| crystal | case | functional | upward displacement of the Br atom at 18.39 fs [Å] | upward displacement of the Br atom at 38.19 fs [Å] | upward displacement of the Br atom at 60.19 fs [Å] | upward displacement of the Br atom at 90.99 fs [Å] | upward displacement of the Br atom at 132.79 fs [Å] |
|---|---|---|---|---|---|---|---|
| initially clean asymmetric-dimer Ge(100)-p(2×2) with HBr added to a coverage of 4.7 × 10¹⁴ cm⁻² | recoil ejection of Br from the surface, PKA: outermost Br with 1 Br–Ge bond to the surface, E_PKA = 3.991 eV, direction: outward normal, cell: 1.28 nm², temperature: 0 K, one trajectory | r2SCAN molecular dynamics | 0.55 | 1.05 | 1.51 | 2.00 | 2.52 |